Computed values

We ran DFT (PBEsol) on rhombohedral ScIn$_{2}$GaO$_{6}$ (space group R3, No. 146) and found that its average volume per atom is 11.7 Å3/atom.
When Cu2InGaO4 (space group P-3m1) is calculated with RPBE (remark: without LO-TO splitting), the highest-frequency Γ mode without LO–TO splitting is 657 cm^-1.